amorphous InGaZnO4 with an O vacancy by r²SCAN (remark: a learned potential made the glass; not checked against measurements; the RPA puts such levels lower in energy; some of its traps are shallow in r2SCAN, and may ionise in a larger cell) => standard deviation over sites of the transition level (+2/0) 0.31 eV, standard deviation over sites of the transition level (+2/0, after any downhill hop at each charge) 0.32 eV, standard deviation over sites of the transition level (+2/0, with both charges kept at one site) 0.32 eV
amorphous Si3N4 with 4.3 NH2 and 4.3 NH per nm², carrying the product of N-H* + WCl5 → N-WCl4* + HCl, reaction WCl4* + H2 → WHCl3* + HCl, 1.16 nm² cell by rev-vdW-DF2//r2SCAN+rVV10 (remark: not checked against measurements; its edge-sharing tetrahedra may be unusually reactive; one patch of a glass that a learned potential made; the slab has a lower form) => activation barrier (from the adsorbed state) 1.16 eV, transition-state energy (relative to the separated reactants) 1.13 eV, reaction energy (from the separated reactants to the adsorbed products) 0.75 eV, reaction energy (from the separated reactants to the separated products) 1.22 eV, desorption energy of the gaseous product 0.47 eV
bare Ru(0001), AlCl3 adsorbed on a full inhibitor layer of aniline (bound by aniline → C6H6N* + ½ H2; 1.9 per nm²), 1.57 nm² cell, gas at 10 Pa by transition-state theory on rev-vdW-DF2//r2SCAN+rVV10 (remark: not checked against measurements; with estimated vibrations) => log10 of the equilibrium fractional coverage by the intact molecule, ignoring reactions (250 °C) 0.0
La-substituted GaN in the layered hexagonal phase, kept flat, with La at 16.7% cation-site occupancy, clamped to the wurtzite phase's (0001) plane at 0% biaxial strain, one quasi-random Ga40La8N48 cell by GGA-PBEsol (remark: not checked against measurements) => energy relative to the wurtzite film 423.2 meV per formula unit
gaseous IrF(CO)2, name: dicarbonylfluoroiridium by B2GP-PLYP-D3(BJ)//ωB97X-D3(BJ) (remark: not checked against measurements) => vertical ionization energy 10.01 eV, adiabatic ionization energy 9.87 eV, vertical electron affinity 1.41 eV, adiabatic electron affinity 1.95 eV, anion vertical detachment energy 2.53 eV
fragmentation of gaseous ZrF2(OH) into ZrF2 and OH⁻ upon electron capture by CCSD(T)//ωB97X-D3(BJ) (remark: not checked against measurements; a ground state's spin is unsure) => thermochemical threshold energy at 0 K 4.04 eV
CH3CO* → CH3C* + O* on Co(0001) by rev-vdW-DF2 (remark: not checked against measurements) => reaction energy (each species adsorbed separately) -0.76 eV
gas-phase reaction Ga(tBu)3 → Ga(tBu)2 + tBu by ωB97M(2)//PBE0-D3(BJ) (remark: not checked against measurements) => bond dissociation enthalpy at 298 K 258.7 kJ/mol
sinoite (Si2N2O), C-vacancy pair (C_N–V_O), charge +2, spin 1/2, about C1 symmetry, nucleus: Si with 1 O at 1.61 Å, 2 N at 1.70 to 1.75 Å and 1 C at 1.80 Å, 1.8 Å from the atom with the most spin by HSE (remark: the isotropic part lacks core polarization) => principal ²⁹Si hyperfine value (smallest in size) 32.1 MHz, principal ²⁹Si hyperfine value (middle in size) 35.5 MHz, principal ²⁹Si hyperfine value (largest in size) 36.9 MHz
PdAl [P213, #198], (001) top surface, current along [100], single crystal with fully diffuse surfaces by r2SCAN + a Boltzmann size-effect model (remark: not checked against measurements; its bulk resistivity comes from a calculation that missed its lab check; leaves out conduction by topological surface states) => thin-film resistivity at 295 K (5 nm thick) 32.6 μΩ cm, thin-film resistivity at 295 K (10 nm thick) 23.8 μΩ cm, thin-film resistivity at 295 K (20 nm thick) 18.6 μΩ cm
Ta2N [P-3m1, #164] by HSE (remark: not checked against measurements) => ballistic conductance per area (across the (0001) plane) 0.906 ×10¹⁵ S/m², ballistic conductance per area (across the (10-10) plane) 0.676 ×10¹⁵ S/m², ballistic conductance per area (across the (11-20) plane) 0.680 ×10¹⁵ S/m², ballistic conductance per area (across the (10-11) plane) 0.732 ×10¹⁵ S/m², ballistic conductance per area (mean over all planes) 0.750 ×10¹⁵ S/m²
Li + Ne system (two neutral atoms in free space), lowest electronic state found, relative to the separate atoms by scalar-relativistic Hartree-Fock (remark: not checked against measurements) => interaction energy (0.05 Å apart) 6308.5 eV, interaction energy (0.07 Å apart) 4060.6 eV, interaction energy (0.1 Å apart) 2458.9 eV, interaction energy (0.125 Å apart) 1747.1 eV, interaction energy (0.15 Å apart) 1291.5 eV, interaction energy (0.2 Å apart) 761.4 eV